Calculations on the (001) surface of Ta3Nb2 in C2/m (10.3 Å film) with GGA-PBEsol (remark: doubtful: it includes the strain energy of another functional's geometry) yield a surface energy σ of 2.77 J/m².